Simulation summary

## C₂H₆ adspecies on the Al termination of CuAl₂(001) (theta phase)
optB88-vdW//rev-vdW-DF2 results
remark: the same calculation in rev-vdW-DF2 missed its lab check on binding energies
harmonic free energy of adsorption at 10 Pa (200 °C): 0.67 eV
harmonic free energy of adsorption at 10 Pa (300 °C): 0.85 eV
harmonic free energy of adsorption at 10 Pa (400 °C): 1.02 eV

## Zn adatom on Co(0001)
optB88-vdW//rev-vdW-DF2 results
remark: the same calculation in rev-vdW-DF2 missed its lab check on binding energies
harmonic free energy of adsorption at 10 Pa (200 °C): -0.42 eV
harmonic free energy of adsorption at 10 Pa (300 °C): -0.22 eV
harmonic free energy of adsorption at 10 Pa (400 °C): -0.03 eV

## Al(CH₃)ClF/RuAl(100) (Al-terminated)
optB88-vdW//rev-vdW-DF2 results
remark: the same calculation in rev-vdW-DF2 missed its lab check on binding energies
harmonic free energy of adsorption at 10 Pa (200 °C): -0.97 eV
harmonic free energy of adsorption at 10 Pa (300 °C): -0.68 eV
harmonic free energy of adsorption at 10 Pa (400 °C): -0.40 eV

## SiH₃Cl adsorbate on the Si termination of TiSi(210) (axis convention b < c < a)
rev-vdW-DF2 results
remark: this method missed its lab check on binding energies
harmonic free energy of adsorption at 10 Pa (200 °C): -0.19 eV
harmonic free energy of adsorption at 10 Pa (300 °C): 0.07 eV
harmonic free energy of adsorption at 10 Pa (400 °C): 0.33 eV